{"formula": "C54-TiSi2", "case": "nickel substitutional on titanium (NiTi), 1/12 substitution", "xc": "DFT-PBEsol", "substitution energy [eV]": 2.1}
{"formula": "In2BP3", "sg": "#119", "case": "(100) face, 3.7 Å thick film", "xc": "sX-LDA", "remark": "doubtful: it includes the strain energy of another functional's geometry", "surface energy σ [J/m^2]": 0.6}
{"formula": "As2Se3", "sg": "#164", "case": "two-dimensional crystal, 3-layer", "xc": "DFT (LDA)", "cleaving energy [J/m^2]": 0.2}
{"formula": "Ga2Mn2Se5", "sg": "#164", "case": "two-dimensional crystal, 2-layer", "xc": "MS0", "remark": "not the ground state", "DOS near EF (about ±0.2 eV) [states/eV per atom]": 0.063, "largest single-site spin moment (m_max) [μB]": 4.459}
{"formula": "NiBa2N2", "sg": "#139", "case": "(001) face, 18.9 Å thick film", "xc": "r2SCAN+rVV10", "largest single-site spin moment (m_max) [μB]": 1.080}
{"formula": "CrPO5", "sg": "Cc", "case": "Mo substituting for Cr, 1 in 4", "xc": "DFT-r2SCAN", "theoretical ε(lowest unoccupied) − ε(highest occupied) [eV]": 0.361}
{"formula": "2H-SnS2", "sg": "P-3m1", "case": "Ge substituting for Sn, 1 in 9", "xc": "DFT-PBEsol", "theoretical largest energy gap near the Fermi level [eV]": 1.200, "theoretical ε(lowest unoccupied) − ε(highest occupied) [eV]": 1.200, "observed": "undoped SnS2 (P-3m1): band gap = 2.31 eV"}
{"formula": "InHfMg2", "sg": "#123", "case": "zirconium substitutional on hafnium (ZrHf), 1/8 substitution", "xc": "DFT-r2SCAN", "substitution energy [eV]": -0.5}